Simulation summary

Substitutional gallium on the cadmium site (Ga_{Cd}) (site 1 of 2) in ordered Cd0.25Hg0.375Zn0.375S in P-4, no. 81 (1/4 substitution) was studied in DFT (PBEsol), where its theoretical widest gap near the Fermi level equals 0.627 eV and its theoretical gap between filled and empty levels equals 0.000 eV.
Within HISS, Ta2VO6 in P42/mnm (remark: not the ground state) is found to have a theoretical widest gap near the Fermi level of 2.093 eV, a theoretical gap between filled and empty levels of 2.093 eV and a largest spin moment on one atom of 2.363 μB.
Within DFT (PBEsol), substitutional silicon on the boron site (Si_{B}) in Ba2MgB2O6 in R-3m, no. 166 (25% Si doping) is found to have a theoretical widest gap near the Fermi level of 1.984 eV and a theoretical gap between filled and empty levels of 0.566 eV.
Within M06-SX, Sc4C3 in I-43d, no. 220 is found to have a theoretical widest gap near the Fermi level of 1.281 eV and a theoretical gap between filled and empty levels of 1.281 eV.
Substitutional lutetium on the strontium site (Lu_{Sr}) (site 1 of 2) in Sr6S5Se in C2/m, no. 12 (1/24 substitution) was studied in hybrid DFT (HSE06) (remark: doubtful: the step to a band edge, which was taken from another method's bands, may not hold here), where its theoretical widest gap near the Fermi level equals 3.283 eV.
Hf4SnSe9Te in Cm, no. 8 was studied in r²SCANh (remark: doubtful), where its theoretical widest gap near the Fermi level equals 0.615 eV and its theoretical gap between filled and empty levels equals 0.615 eV.
Within r²SCAN+D3(BJ)-ATM, substitutional barium on the lanthanum site (Ba_{La}) in LaCuHf2N4 in Cmcm, no. 63 (1/6 substitution) is found to have a theoretical widest gap near the Fermi level of 0.441 eV and a theoretical gap between filled and empty levels of 0.000 eV.
Within DFT (r2SCAN), substitutional tellurium on the antimony site (Te_{Sb}) in ordered AlP0.125As0.75Sb0.125 in Pmm2, no. 25 (1/4 substitution) is found to have a theoretical widest gap near the Fermi level of 1.336 eV and a theoretical gap between filled and empty levels of 0.000 eV.